Simulation summary

Q: What does ωB97M-V without VV10//ωB97X-D3(BJ) give for gaseous SiFClBr (name: bromochlorofluorosilyl radical)?
A: The electric dipole moment is 0.87 D.

Task: estimate the ωB97M-V without VV10//ωB97X-D3(BJ) result for gaseous GaMe2F (name: fluorodimethylgallium).
Answer: electric dipole moment 2.91 D